Simulation summary

[MS-PBEl] CaMo2O8Sr (P-1, triclinic), 2/2 superlattice: electron effective mass m* = 2.73 m₀